{"formula": "Cu3Cd2Ge", "sg": "P4_132", "xc": "r²SCAN", "shear modulus [GPa]": 39, "Young's modulus [GPa]": 104}